AgRbCl2 in P4/nmm | r²SCAN+rVV10 | formation energy -1.45 eV/atom
Li2MgSi in F-43m | r2SCAN | formation energy -0.26 eV/atom
Li2PbBr4 in P4/mmm | r²SCAN+rVV10 | formation energy -1.30 eV/atom
wurtzite copper iodide | r²SCAN+D3 | formation energy -0.14 eV/atom [measured: CuI (F-43m): formation enthalpy = -67.8 kJ/mol (298.15 K)]
KB3H8 (potassium octahydrotriborate) in Cmcm | r2SCAN | formation energy -0.26 eV/atom
VI3 in P-1 | r²SCAN+U+rVV10 | formation energy -0.58 eV/atom [measured: VI3 (phase not stated): formation enthalpy = -67 kcal/mol, or -0.726 eV/atom (298 K)]
Fe3Ba2O6Te in Fmm2 | r2SCAN | formation energy -2.07 eV/atom
FeAg2O4 in Fd-3m | r²SCAN+rVV10 | formation energy -0.66 eV/atom